Computed values

Calculations on NaCa2PO [P4/mmm] with SOGGA yield a Debye temperature from elastic constants of 540.2 K. Calculations on AgCu [P4/nmm] with DFT (PBEsol) yield a second-order elastic constant C33 of 150.7 GPa, a second-order elastic constant C44 of 66.06 GPa, a Poisson's ratio (Voigt–Reuss–Hill average) of 0.362, a longitudinal sound velocity vl (polycrystalline) of 4.349 km s⁻¹, an aggregate shear-wave velocity VS of 2.024 km s⁻¹ and a Debye temperature from elastic constants of 281.2 K. With DFT-LDA, we obtain for Rb4OSe [P4/mmm] a calculated lowest direct band-gap energy E_dir of 1.285 eV. Calculations on Zr2SiGeO8 [I-4m2] (-1% biaxial strain in the (110) plane) with GW (G₀W₀@HSE06) yield a calculated lowest direct band-gap energy E_dir of 7.636 eV. Calculations on Mn3HgS2Se2 [R3m] with DFT (PBEsol) (remark: not the ground state) yield a lowest Γ-point phonon frequency excluding acoustic modes (imaginary reported as negative) of 23.44 cm⁻¹. With DFT (PBEsol), we obtain for AgZn3InS5 [P1] a mean atomic volume of 20.9 A^3/atom. With PET-OMAD-S (machine-learned potential), we obtain for CaAgAs [P63mc] a heat of formation of -0.76 eV per atom. Calculations on InAl2N3 [P-3m1] with hybrid DFT (HSE06) yield a calculated band gap of 3.83 eV. Calculations on Hf2ZrSiO8 [I-4] with hybrid DFT (HSE06) yield a calculated band gap of 5.92 eV. With DFT (PBEsol), we obtain for ordered CsLiTe0.75S0.25 [I4mm] a lowest Γ-point phonon frequency excluding acoustic modes (imaginary reported as negative) of 35.62 cm⁻¹, a mean electronic dielectric constant ε∞ of 4.746, a n∞ (orientational average) of 2.179 and a refractive index difference ne − no of -0.097. With SevenNet-0 (machine-learned potential), we obtain for MgZn5SSe5 [Cm] (remark: without LO-TO splitting) a top zone-centre optical mode of 319 cm⁻¹. With r2SCAN+D3(BJ), we obtain for elemental sulfur [P3_221] a calculated lowest direct band-gap energy E_dir of 2.347 eV. Calculations on IrGe2 [Fm-3m] with WC yield a DOS within ~0.2 eV of EF of 0.404 states/eV per atom. Calculations on ordered PbCdS1.5Se0.5 [R-3m] with DFT (PBEsol) yield a heat of formation of -0.54 eV per atom. With DFT (r2SCAN), we obtain for PbGe3Si [Imm2] (+3% strain along the [010] axis, no transverse cell relaxation) a lowest Γ-point phonon frequency excluding acoustic modes (imaginary reported as negative) of 34.39 cm⁻¹. Calculations on NbTiMoS6 [P3m1] with r2SCAN+D3(BJ) (remark: without LO-TO splitting) yield a top zone-centre optical mode of 446 cm⁻¹.